Calculated properties

ordered Ga₀.₆In₀.₄N (space group R3̄m, no. 166) by MACE-MPA-0 (machine-learned potential) → bulk modulus K 188 GPa